Q: What does LAK ΔSCF on r2SCAN geometries give for a Ga atom (neighbours O at 1.82, 1.85 and 1.88 Å; H at 1.57 Å; nearest metal Ga at 2.98 Å; 1.57 Å from the defect) at interstitial H (charge -1; as H on metal; nearest metals Ga at 1.6 Å, Ga at 2.3 Å, In at 2.5 Å, Ga at 3.0 Å and Ga at 3.2 Å) in amorphous InGaZnO4 (cooled at 270 K/ps) (remark: not checked against measurements; a learned potential made the glass; usually not the lowest form at this charge; without the cell's charged background, about 0.2 eV higher per unit of positive charge)?
A: The ΔBE(Ga 2p) relative to the Ga mean in the defect-free film is -0.12 eV.